Computed values

| Formula | Symmetry | Functional | Formation enthalpy [eV per atom] |
|---|---|---|---|
| PbTlIBr2 | Cmc2_1, #36 | PBEsol | -0.9 |
| Ga3MnSr | Pm-3m, #221 | PBEsol | -0.4 |